{"compound": "clean (100) surface of MgO", "system": "one impact of a neutral 35 eV Ar atom, incident along the normal, on a line that passes 1.09 Å from O at the top and 1.11 Å from Mg at the top, slab at 0 K", "method": "r²SCAN molecular dynamics", "remark": "not checked against measurements; one trajectory, not a mean", "substrate broken-bond count (final state)": 0.00}